crystal & case & theory & remark & log10 of the reactive sticking coefficient at 300 °C, neglecting site blocking by the layer \\
\hline
the reaction CH3OH* → CH3O* + H* on Mo(110) precovered with 3.6 PF3 per nm² & 1.12 nm² cell & harmonic transition-state theory on r²SCAN+rVV10//rev-vdW-DF2 & the same calculation in rev-vdW-DF2 missed its lab check on clean surfaces' barriers; any barrier to entering the layer is left out & 0.0 \\